DFT results

Nb₅Pt₆Sn₆ (space group Cm) | PBE | volumetric mass density: 10.55 g/cm3 | decomposition energy ΔE_d (compound minus competing phases): -4 meV atom⁻¹ | E_coh: 5.62 eV atom⁻¹ | DOS at the Fermi level: 0.55 per eV per atom
Cu₂CrO₅ (space group C2/c) | r2SCAN+U | maximum altermagnetic splitting ΔE_max: 0.33 eV | average AM spin splitting: 0.078 eV
CaNi₅Si₃ (space group Cmcm), compare: mixture | PBE against the same mixture | ΔE_PBE vs. competing-phase mixture: -16 meV atom⁻¹
Li6Mg2Mn3O8 (space group C2) | r²SCAN | volumetric mass density: 3.21 g/cm3 | decomposition energy ΔE_d (compound minus competing phases): 79 meV atom⁻¹ | E_coh: 4.48 eV atom⁻¹